Q: What does B3LYP-D4/C-PCM with 12 explicit outer waters give for the monocation [CrF(OH)(H2O)4]⁺ in water solution (spin-3/2 octahedral complex)?
A: The ⟨d(Cr–F)⟩ is 1.909 Å, the mean bond length ⟨Cr–OH⟩ is 1.924 Å, the average chromium–water bond length is 2.031 Å, the count of donated hydrogen bonds to outer-sphere water is 8 and the number of HOH···solute hydrogen bonds from the outer waters is 4.